Task: estimate the PBEsol result for Pb2ZrTiO6 (Fm-3m).
Answer: mh* (harmonic average over directions) 0.437 m0

Q: What does r2SCAN give for trigonal tellurium (+1% biaxial strain in the (0001) plane)?
A: The mh* (harmonic average over directions) is 0.368 m0, the elastic strain energy is 0.343 meV/atom and the average in-plane stress (σxx + σyy)/2 (tensile > 0) is 0.148 GPa.
Experiment gives unstrained Te (P3121) a hole mass of 0.19 m_e.

Q: What does SCAN give for monoclinic ordered Hf0.5Zr0.5S2 (Pc, No. 7)?
A: The mh* (harmonic average over directions) is 0.523 m0.

Q: What does PBE give for CdPbSi2O7 (C2)?
A: The mh* (harmonic average over directions) is 1.681 m0.